Calculated properties

| crystal | case | theory | remark | ionization energy of occupied level 2, counted from the highest, degenerate levels grouped [eV] | ionization energy of occupied level 3, counted from the highest, degenerate levels grouped [eV] | ionization energy of occupied level 4, counted from the highest, degenerate levels grouped [eV] | ionization energy of occupied level 5, counted from the highest, degenerate levels grouped [eV] | ionization energy of occupied level 6, counted from the highest, degenerate levels grouped [eV] | ionization energy of occupied level 7, counted from the highest, degenerate levels grouped [eV] |
|---|---|---|---|---|---|---|---|---|---|
| gaseous ZnCl(NEtMe) | name: chloro(ethylmethylamido)zinc | G0W0@ωB97X-D3(BJ)//ωB97X-D3(BJ) | not checked against measurements | 11.5 | 11.6 | 12.8 | 12.9 | 12.9 | 13.7 |
| gaseous Al(iBu)3 | name: triisobutylaluminium (TIBA) | G0W0@ωB97X-D3(BJ)//ωB97X-D3(BJ) | not checked against measurements | 11.5 | 11.6 | 12.3 | 12.6 | 13.2 | 13.6 |
| gaseous GaOF | name: fluorooxogallium | G0W0@ωB97X-D3(BJ)//ωB97X-D3(BJ) | not checked against measurements | 12.8 | 16.1 | 17.6 | 26.2 | 28.8 | 29.5 |
| gaseous ZnH(SMe) | name: hydrido(methanethiolato)zinc | G0W0@ωB97X-D3(BJ)//ωB97X-D3(BJ) | not checked against measurements | 10.1 | 12.0 | 12.7 | 15.0 | 15.1 | 17.4 |